Simulation summary

Formula	Symmetry	System	Method	Result
SnO	Pmn21	+5.4% shear strain between [001] and [100]	PBE+D3(BJ)	energy relative to the unstrained cell 4.014 meV/atom; shear stress 1.310 GPa
MgCl2	P42/mnm	+2% biaxial strain in the (001) plane, other dimensions held	MACE-MPA-0 (machine-learned potential)	energy relative to the unstrained cell 3.647 meV/atom; mean in-plane stress, positive in tension 1.170 GPa
GaTe	-	two-dimensional structure, +1% uniaxial strain in its plane, at right angles to a shortest lattice vector	MACE-MPA-0+D3(BJ) (machine-learned potential)	energy relative to the unstrained cell 0.401 meV/atom; uniaxial stress, positive in tension 0.319 N/m
Pb4SnSe4Te	R3m	-2.25% biaxial strain in the (0001) plane, other dimensions held	rev-vdW-DF2	energy relative to the unstrained cell 10.90 meV/atom; mean in-plane stress, positive in tension -2.682 GPa
Mg6ZnO7	R-3m	+1% biaxial strain in the (11-20) plane, other dimensions held	PET-OMAD-S+D3(BJ) (machine-learned potential)	energy relative to the unstrained cell 2.486 meV/atom; mean in-plane stress, positive in tension 4.266 GPa
ordered Ga0.25Al0.75As	Amm2	-1.5% uniaxial strain along [100]	r2SCAN+D3(BJ)-ATM	energy relative to the unstrained cell 1.986 meV/atom; uniaxial stress, positive in tension -1.881 GPa
ordered ZnS0.5Se0.5	P3m1	+1.5% biaxial strain in the (0001) plane	MACE-MPA-0 (machine-learned potential)	energy relative to the unstrained cell 3.887 meV/atom; mean in-plane stress, positive in tension 1.839 GPa
ordered In0.6Ga0.4As	Cm	-3% biaxial strain in the (100) plane	LDA	energy relative to the unstrained cell 18.20 meV/atom; mean in-plane stress, positive in tension -3.911 GPa
Ti3Pd4NiSi8	Pm	-1% uniaxial strain along [100]	PET-OMat-S (machine-learned potential)	energy relative to the unstrained cell 0.536 meV/atom; uniaxial stress, positive in tension -1.191 GPa
Zr2Ti3N5	C2/m	+2.4% uniaxial strain along [001], other dimensions held	SevenNet-l3i5 (machine-learned potential)	energy relative to the unstrained cell 7.341 meV/atom; uniaxial stress, positive in tension 8.999 GPa
TiTa8AlC6	P-6m2	+2.4% biaxial strain in the (0001) plane	MACE-MPA-0 (machine-learned potential)	energy relative to the unstrained cell 21.97 meV/atom; mean in-plane stress, positive in tension 10.98 GPa
SnS2	-	sheet, +4% uniaxial strain along a shortest lattice vector	r2SCAN+D3(BJ)	energy relative to the unstrained cell 13.03 meV/atom; uniaxial stress, positive in tension 2.569 N/m
TaNbCN	P-6	-0.75% biaxial strain in the (11-20) plane	MACE-MPA-0 (machine-learned potential)	energy relative to the unstrained cell 1.553 meV/atom; mean in-plane stress, positive in tension -2.837 GPa
Li3CuB4C4	P2/m	+3% uniaxial strain along [001]	PBEsol	energy relative to the unstrained cell 0.430 meV/atom; uniaxial stress, positive in tension 1.330 GPa
InGaP2	Cm	-0.5% biaxial strain in the (001) plane	PET-OMat-S (machine-learned potential)	energy relative to the unstrained cell 0.429 meV/atom; mean in-plane stress, positive in tension -0.597 GPa
Fe3Co2Ni7	P-4m2	+2.4% biaxial strain in the (001) plane, other dimensions held	SevenNet-0 (machine-learned potential)	energy relative to the unstrained cell 14.55 meV/atom; mean in-plane stress, positive in tension 8.555 GPa
Nb6CN2	P-3m1	-2% biaxial strain in the (0001) plane	MACE-MPA-0 (machine-learned potential)	energy relative to the unstrained cell 13.73 meV/atom; mean in-plane stress, positive in tension -8.017 GPa
BaPbSn2S4	C2/m	+1% biaxial strain in the (010) plane	PBEsol	energy relative to the unstrained cell 1.241 meV/atom; mean in-plane stress, positive in tension 0.766 GPa
ordered Ge0.75Si0.25O2	C2/m	-2.4% uniaxial strain along [100], other dimensions held	PBEsol+D3	energy relative to the unstrained cell 4.646 meV/atom; uniaxial stress, positive in tension -6.954 GPa
cubic perovskite CsCdF3	-	+2% biaxial strain in the (111) plane	r2SCAN	energy relative to the unstrained cell 3.661 meV/atom; mean in-plane stress, positive in tension 1.813 GPa
FeCoAl2As2	R-3m	+1% biaxial strain in the (11-20) plane	MACE-MPA-0 (machine-learned potential)	energy relative to the unstrained cell 1.092 meV/atom; mean in-plane stress, positive in tension 1.132 GPa
Al4SnO8	C2/m	-0.75% biaxial strain in the (001) plane	rigid-ion Morse (force field)	energy relative to the unstrained cell 1.357 meV/atom; mean in-plane stress, positive in tension -2.851 GPa
Ga5AlAs6	Cm	+0.75% biaxial strain in the (001) plane	PBE	energy relative to the unstrained cell 1.169 meV/atom; mean in-plane stress, positive in tension 1.064 GPa
GeSi2O6	C222	+3% uniaxial strain along [001]	rigid-ion Morse (force field)	energy relative to the unstrained cell 3.779 meV/atom; uniaxial stress, positive in tension 2.834 GPa
SnSi11	R3	+4.5% biaxial strain in the (0001) plane, other dimensions held	SevenNet-l3i5 (machine-learned potential)	energy relative to the unstrained cell 44.87 meV/atom; mean in-plane stress, positive in tension 6.673 GPa
CsGaS2-mC16	-	+1% uniaxial strain along [010], other dimensions held	PBE	energy relative to the unstrained cell 0.013 meV/atom; uniaxial stress, positive in tension 0.185 GPa
BiAlO3	R3m	+2.4% biaxial strain in the (0001) plane	MACE-MPA-0 (machine-learned potential)	energy relative to the unstrained cell 13.79 meV/atom; mean in-plane stress, positive in tension 7.483 GPa
Y3AlO6	R3	+0.8% biaxial strain in the (0001) plane	CHGNet 0.3.0 (machine-learned potential)	energy relative to the unstrained cell 1.432 meV/atom; mean in-plane stress, positive in tension 2.171 GPa
tetragonal BaTiO3	P4mm	-1.2% uniaxial strain along [001]	SevenNet-0+D3(BJ) (machine-learned potential)	energy relative to the unstrained cell 0.480 meV/atom; uniaxial stress, positive in tension -0.998 GPa
NbWSe3S	-	sheet, +3.2% biaxial strain in its plane	CHGNet 0.3.0 (machine-learned potential)	energy relative to the unstrained cell 20.92 meV/atom; mean in-plane stress, positive in tension 2.977 N/m
Hf2ZrNbO8	Pmm2	-1% uniaxial strain along [100]	PBEsol	energy relative to the unstrained cell 0.966 meV/atom; uniaxial stress, positive in tension -2.732 GPa
In6WO12	R-3	+1% uniaxial strain along [1-100]	SevenNet-l3i5+D3(BJ) (machine-learned potential)	energy relative to the unstrained cell 0.544 meV/atom; uniaxial stress, positive in tension 1.382 GPa